First-principles data

r²SCAN run on a-InGaZnO (In:Ga:Zn = 10:1:1), O atom (bonded to 3 In; 3.52 Å from the defect) at an O vacancy holding one H (charge -1; as H on metal; the missing O was bonded to 4 In; nearest metals In at 2.0 Å, In at 2.5 Å, In at 2.5 Å, Ga at 2.7 Å and In at 3.2 Å) (remark: not checked against measurements; a learned potential made the glass; it may ionize in a larger cell; metals trap two of the electrons, and in HSE06 such forms are almost never as stable as charge +1; includes a lasting rearrangement of the glass; without the cell's charged background, about 0.2 eV higher per unit of positive charge; with the core hole its sign may differ) finished: initial-state ΔBE(O 1s) vs. the O mean in the defect-free film = -0.18 eV, initial-state contribution to the O 1s binding energy shift, referenced to the same atom with no defect present = 0.00 eV
r²SCAN run on a-InZnO (In:Zn = 2:1), O atom (bonded to 1 In and 3 Zn; 2.74 Å from the defect) at interstitial H (charge -1; as a hydroxyl; nearest metals Zn at 2.4 Å, In at 2.5 Å, Zn at 2.8 Å, Zn at 2.8 Å and Zn at 2.9 Å) (remark: not checked against measurements; a learned potential made the glass; it may ionize in a larger cell; metals trap two of the electrons, and in HSE06 such forms are almost never as stable as charge +1; includes a lasting rearrangement of the glass; without the cell's charged background, about 0.2 eV higher per unit of positive charge; with the core hole its sign may differ) finished: initial-state ΔBE(O 1s) vs. the O mean in the defect-free film = 0.08 eV, initial-state contribution to the O 1s binding energy shift, referenced to the same atom with no defect present = 0.02 eV
r²SCAN run on amorphous In-Ga-Zn oxide (In:Ga:Zn = 2:1:1), O atom (bonded to 2 In and 2 Zn; 3.29 Å from the defect) at an O vacancy with one H 2.6 Å away (charge -1; as H on metal; the missing O was bonded to 2 In and 2 Zn; the metals nearest to the vacant site are Zn at 1.6 Å, In at 1.9 Å, In at 2.1 Å, Zn at 2.5 Å and Zn at 3.5 Å) (remark: not checked against measurements; a learned potential made the glass; metals trap two of the electrons, and in HSE06 such forms are almost never as stable as charge +1; without the cell's charged background, about 0.2 eV higher per unit of positive charge; with the core hole its sign may differ) finished: initial-state ΔBE(O 1s) vs. the O mean in the defect-free film = 0.15 eV, initial-state contribution to the O 1s binding energy shift, referenced to the same atom with no defect present = 0.06 eV
r²SCAN run on a-InGaZnO (In:Ga:Zn = 2:3:1), O atom (bonded to 3 In and 1 Zn; 2.72 Å from the defect) at an O vacancy (charge 0; the missing O was bonded to 1 In, 1 Ga and 2 Zn; nearest metals Ga at 1.3 Å, Zn at 1.8 Å, Zn at 1.9 Å, In at 2.4 Å and In at 3.3 Å) (remark: not checked against measurements; a learned potential made the glass; with the core hole its sign may differ) finished: initial-state ΔBE(O 1s) vs. the O mean in the defect-free film = -0.35 eV, initial-state contribution to the O 1s binding energy shift, referenced to the same atom with no defect present = -0.18 eV
r²SCAN run on a-InGaZnO (In:Ga:Zn = 1:1:2), O atom (bonded to 3 In and 1 Zn; 2.97 Å from the defect) at an O vacancy with one H 4.3 Å away (charge -1; as H on metal; the missing O was bonded to 2 In and 2 Zn; the metals nearest to the vacant site are In at 1.7 Å, Zn at 1.9 Å, Zn at 2.0 Å, Zn at 2.6 Å and Zn at 3.3 Å) (remark: not checked against measurements; a learned potential made the glass; it may ionize in a larger cell; metals trap two of the electrons, and in HSE06 such forms are almost never as stable as charge +1; includes a lasting rearrangement of the glass; without the cell's charged background, about 0.2 eV higher per unit of positive charge; with the core hole its sign may differ) finished: initial-state ΔBE(O 1s) vs. the O mean in the defect-free film = 0.08 eV, initial-state contribution to the O 1s binding energy shift, referenced to the same atom with no defect present = -0.17 eV
r²SCAN run on a-InGaZnO (In:Ga:Zn = 4:1:1), O atom (bonded to 3 In; 3.33 Å from the defect) at an O vacancy holding one H (charge -1; as H on metal; the missing O was bonded to 4 In; nearest metals In at 1.8 Å, In at 2.1 Å, In at 2.5 Å, In at 2.5 Å and Ga at 3.4 Å) (remark: not checked against measurements; a learned potential made the glass; it may ionize in a larger cell; metals trap two of the electrons, and in HSE06 such forms are almost never as stable as charge +1; without the cell's charged background, about 0.2 eV higher per unit of positive charge; with the core hole its sign may differ) finished: initial-state ΔBE(O 1s) vs. the O mean in the defect-free film = 0.16 eV, initial-state contribution to the O 1s binding energy shift, referenced to the same atom with no defect present = 0.04 eV
r²SCAN run on a-InGaO (In:Ga = 1:1), O atom (bonded to 3 Ga; 3.48 Å from the defect) at an O vacancy with one H 2.5 Å away (charge -1; as H on metal; the missing O was bonded to 3 In; the metals nearest to the vacant site are In at 1.6 Å, In at 1.9 Å, In at 2.2 Å, Ga at 3.2 Å and In at 3.5 Å) (remark: not checked against measurements; a learned potential made the glass; metals trap two of the electrons, and in HSE06 such forms are almost never as stable as charge +1; without the cell's charged background, about 0.2 eV higher per unit of positive charge; with the core hole its sign may differ) finished: initial-state ΔBE(O 1s) vs. the O mean in the defect-free film = 0.68 eV, initial-state contribution to the O 1s binding energy shift, referenced to the same atom with no defect present = 0.12 eV
r²SCAN run on a-InZnO (In:Zn = 1:1), O atom (bonded to 1 In and 3 Zn; 3.55 Å from the defect) at interstitial H (charge -1; as H on metal; nearest metals In at 1.8 Å, In at 1.9 Å, Zn at 2.9 Å, Zn at 3.0 Å and Zn at 3.2 Å) (remark: not checked against measurements; a learned potential made the glass; usually not the lowest form at this charge; without the cell's charged background, about 0.2 eV higher per unit of positive charge; with the core hole its sign may differ) finished: initial-state ΔBE(O 1s) vs. the O mean in the defect-free film = 0.32 eV, initial-state contribution to the O 1s binding energy shift, referenced to the same atom with no defect present = -0.01 eV
r²SCAN run on a-InGaZnO (In:Ga:Zn = 5:1:6), O atom (bonded to 1 In, 1 Ga and 1 Zn; 2.82 Å from the defect) at an O vacancy holding one H (charge +1; as H on metal; the missing O was bonded to 4 Zn; nearest metals Zn at 1.9 Å, Zn at 1.9 Å, Zn at 1.9 Å, Zn at 2.2 Å and Ga at 3.4 Å) (remark: not checked against measurements; a learned potential made the glass; without the cell's charged background, about 0.2 eV higher per unit of positive charge; with the core hole its sign may differ) finished: initial-state ΔBE(O 1s) vs. the O mean in the defect-free film = 0.62 eV, initial-state contribution to the O 1s binding energy shift, referenced to the same atom with no defect present = 0.18 eV
r²SCAN run on a-InGaO (In:Ga = 1:2), O atom (bonded to 2 In and 1 Ga; 3.06 Å from the defect) at an O vacancy holding one H (charge +1; as H on metal; the missing O was bonded to 3 In and 1 Ga; nearest metals Ga at 1.9 Å, In at 2.1 Å, In at 2.3 Å, In at 2.7 Å and In at 3.6 Å) (remark: not checked against measurements; a learned potential made the glass; without the cell's charged background, about 0.2 eV higher per unit of positive charge; with the core hole its sign may differ) finished: initial-state ΔBE(O 1s) vs. the O mean in the defect-free film = 0.00 eV, initial-state contribution to the O 1s binding energy shift, referenced to the same atom with no defect present = 0.12 eV
r²SCAN run on a-GaZnO (Ga:Zn = 5:1), O atom (bonded to 3 Ga; 2.82 Å from the defect) at an O vacancy holding one H (charge +1; as H on metal; the missing O was bonded to 3 Ga; nearest metals Ga at 1.7 Å, Ga at 1.8 Å, Ga at 2.6 Å, Ga at 3.3 Å and Ga at 3.4 Å) (remark: not checked against measurements; a learned potential made the glass; includes a lasting rearrangement of the glass; without the cell's charged background, about 0.2 eV higher per unit of positive charge; with the core hole its sign may differ) finished: initial-state ΔBE(O 1s) vs. the O mean in the defect-free film = 0.98 eV, initial-state contribution to the O 1s binding energy shift, referenced to the same atom with no defect present = 0.14 eV
r²SCAN run on a-InGaZnO (In:Ga:Zn = 1:4:1), O atom (bonded to 1 In, 1 Ga and 2 Zn; 3.13 Å from the defect) at an O vacancy (charge +2; the missing O was bonded to 1 In, 1 Ga and 1 Zn; nearest metals Ga at 2.0 Å, Zn at 2.3 Å, In at 2.8 Å, Ga at 3.1 Å and Zn at 3.1 Å) (remark: not checked against measurements; a learned potential made the glass; includes a lasting rearrangement of the glass; without the cell's charged background, about 0.2 eV higher per unit of positive charge; with the core hole its sign may differ) finished: initial-state ΔBE(O 1s) vs. the O mean in the defect-free film = -0.23 eV, initial-state contribution to the O 1s binding energy shift, referenced to the same atom with no defect present = -0.21 eV